Calculated properties

Ca3PdIn3Sn2 (P-62m) | r2SCAN | Pd 4d electron count per atom (filled states) 9.4 | palladium 4d band centre (filled states only, Fermi level at zero) -2.93 eV | In 5s electron count per atom (filled states) 1.2 | indium 5s band centre (filled states only, Fermi level at zero) -5.63 eV | In 5p electron count per atom (filled states) 2.4 | indium 5p band centre (filled states only, Fermi level at zero) -2.74 eV
LiBH3 (C2/m, monoclinic) | HSE06 | calculated E_gap 6.23 eV
RbBa2PtO4 (I4/mmm, tetragonal) | r2SCAN | ΔHf -1.95 eV/atom
WSi (P2_13, cubic) | r2SCAN | tungsten 5d density of states at the Fermi energy per eV per tungsten atom 0.86 | silicon 3p density of states at the Fermi energy per eV per silicon atom 0.10
BiGaV2O8 (P-3m1, trigonal) | r2SCAN | E_hull 78 meV atom⁻¹ | cohesive energy (E_coh) 5.24 eV/atom | crystal density 5.10 g cm⁻³ | DFT+SOC formation energy -2.100 eV/atom
Ru2ZrGe (Fm-3m, cubic) | r2SCAN shifted to the HSE06 gap | long-wavelength limit of the optical refractive index n∞ 5.04 | high-frequency dielectric constant 25.4 | n(589 nm) 5.37 | direct absorption edge (α = 1 μm⁻¹) 0.70 eV | calculated onset–gap separation (E_onset − E_gap) 0.06 eV | direct absorption edge (α = 10 μm⁻¹) 1.53 eV
LaYPd4Ge2 (P-6m2, hexagonal) | r2SCAN (remark: metallic, and in good metals electrons carry most of the heat) | K/G 2.94 | longitudinal wave velocity 4.22 km s⁻¹ | shear wave velocity 2.04 km s⁻¹ | average sound velocity 2.30 km s⁻¹ | Debye temp. 254 K | κ_min 0.64 W m-1 K-1
Ag5Au2Te4 (C2/m, monoclinic) | r2SCAN+rVV10 | unscreened plasma energy of the conduction electrons 2.07 eV | smallest eigenvalue of the unscreened plasma frequency tensor 0.82 eV | position of the lowest plasmon resonance 11.54 eV | solar absorptance of an opaque sample 65 % | light transmittance τv of a 10 nm layer 41 % | width of the energy range where the principal components of Re ε differ in sign 0.00 eV
Y2Ni4IrAs3 (P-4m2) | r2SCAN | ΔHf -0.71 eV/atom
Cs2RbSrBr5 (Immm, orthorhombic) | r2SCAN+rVV10 | energy separation between the two highest valence bands 0.00 eV
Y6Si2AsS3 (C2/m, monoclinic) | r2SCAN | arsenic 4p band centre (filled states only, Fermi level at zero) -2.95 eV | S 3p electron count per atom (filled states) 4.7 | sulfur 3p band centre (filled states only, Fermi level at zero) -4.77 eV
Tm2Al3Si2 (C2/m) | r2SCAN (remark: 4f levels left out) | calculated E_gap 0.00 eV